First-principles data

tin phosphide SnP3 in R-3m / DFT (PBE) / net moment 0.00 μB/atom
intermetallic NaCaBi in Pnma / r2SCAN meta-GGA / net moment 0.00 μB/atom
C7H12N2Cl2 in C2/m / r2SCAN+D4 / net moment 0.00 μB/atom
Sr3TaO4(PO4) in R3m / r2SCAN+rVV10 / net moment 0.00 μB/atom
lithium magnesium silver carbide LiMgAgC4 in Cm / r2SCAN meta-GGA / net moment 0.00 μB/atom
N8 Na4 Si5 in C2 / HSE06 hybrid DFT / net moment 0.00 μB/atom
spinel Ni3S4 / DFT (PBE) / net moment 0.00 μB/atom
sodium bismuth sulfide NaBiS2 in I4_1/amd / DFT (PBE) / net moment 0.00 μB/atom
gold oxide Au2O3 in Fdd2 / r2SCAN+rVV10 / net moment 0.00 μB/atom
praseodymium beryllium antimonide Pr2BeSb4 in P-4m2 / r2SCAN+rVV10 (remark: 4f moments left out) / net moment 0.00 μB/atom
Cl4 Cr2 O2 Zn1 in P2_1/c / r2SCAN+rVV10 (remark: the magnetic order is undecided) / net moment 0.67 μB/atom
B4 Ge1 O8 in Ccce / r2SCAN+rVV10 / net moment 0.00 μB/atom
potassium sodium ruthenium oxide K2NaRuO4 in P2/c / r2SCAN meta-GGA / net moment 0.00 μB/atom
OsF5 in C2221 / r2SCAN+rVV10 / net moment 0.00 μB/atom
Au1 O5 Te1 Tl3 in P-1 / r2SCAN meta-GGA / net moment 0.00 μB/atom
magnesium niobium nitride MgNb2N4 in Cc / r2SCAN meta-GGA / net moment 0.00 μB/atom
cubic TiP2O7 in Pa-3 / r2SCAN meta-GGA / net moment 0.00 μB/atom
rubidium bismuth oxide RbBiO3 in R-3 / DFT (PBE) / net moment 0.00 μB/atom
Cl1 F4 P1 in Cmcm / r2SCAN+D4 / net moment 0.00 μB/atom
cesium lanthanum antimonide Cs3LaSb2 in Ibam / r2SCAN+rVV10 / net moment 0.00 μB/atom
Ge1 Li5 N3 in Cc / r2SCAN meta-GGA / net moment 0.00 μB/atom
yttrium magnesium boride YMgB6 in Cmmm / r2SCAN meta-GGA / net moment 0.00 μB/atom
scandium zirconium telluride Sc8ZrTe in Cmc2_1 / DFT (PBEsol) / net moment 0.00 μB/atom
lead zinc fluoride PbZnF6 in R-3 / r2SCAN+U / net moment 0.00 μB/atom